Computed values

- Ru(EtCp)2 adsorbed on bare Ni(111), coverage 1.20 per nm², intact: r2SCAN+rVV10 (remark: partly dissociated, with a bond stretched by over 18%) shortest bond from adsorbate Ru to surface Ni 2.43 Å, shortest bond from adsorbate C to surface Ni 1.99 Å, largest change in Ru-C bond length on adsorption 2.235 Å, largest change in C-C bond length on adsorption 0.072 Å, largest change in C-H bond length on adsorption 0.023 Å
- dissociative attachment process e + MoFCl2 → F⁻ + MoCl2 in the gas phase: r2SCAN-D4//ωB97X-D3(BJ) (remark: not checked against measurements) thermochemical threshold energy at 0 K 2.01 eV